DFT results

NiAl (Pm-3m), in compression along [100], other stresses relaxed by DFT-r2SCAN (remark: past the first instability in r2SCAN) → compressive load per unit instantaneous area at 10% axial shortening 20.8 GPa
titanium aluminide (TiAl) (P4/mmm, no. 123), L1₀, uniaxial compressive stress along [110], all other stress components zero by DFT-r2SCAN → compressive load per unit instantaneous area at 12% axial shortening 29.7 GPa
CdTe (F-43m), in compression along [110], other stresses relaxed by RPBE (remark: past the first instability in r2SCAN) → compressive load per unit instantaneous area at 23% axial shortening 10.4 GPa, compressive load per unit instantaneous area at 24% axial shortening 9.49 GPa
BAs (F-43m), in compression along [100], other stresses relaxed by RPBE → compressive load per unit instantaneous area at 0.8% axial shortening 1.89 GPa, compressive load per unit instantaneous area at 2% axial shortening 4.72 GPa, compressive load per unit instantaneous area at 4% axial shortening 9.32 GPa, compressive load per unit instantaneous area at 6% axial shortening 13.8 GPa, compressive load per unit instantaneous area at 8% axial shortening 17.9 GPa, compressive load per unit instantaneous area at 10% axial shortening 21.4 GPa
zirconium nitride (ZrN) (Fm-3m, no. 225), under uniaxial compression along [100], all other stress components relaxed by DFT-r2SCAN (remark: past the first instability in r2SCAN) → compressive load per unit instantaneous area at 23.5% axial shortening 359.6 GPa, compressive load per unit instantaneous area at 24% axial shortening 357.8 GPa, compressive load per unit instantaneous area at 24.7% axial shortening 356.9 GPa, compressive load per unit instantaneous area at 25% axial shortening 344.4 GPa
silicon carbide (SiC) (F-43m, no. 216), under uniaxial compression along [100], all other stress components relaxed by RPBE → compressive load per unit instantaneous area at 0.8% axial shortening 2.50 GPa, compressive load per unit instantaneous area at 2% axial shortening 6.13 GPa, compressive load per unit instantaneous area at 4% axial shortening 11.8 GPa, compressive load per unit instantaneous area at 6% axial shortening 16.9 GPa, compressive load per unit instantaneous area at 8% axial shortening 21.6 GPa, compressive load per unit instantaneous area at 10% axial shortening 25.7 GPa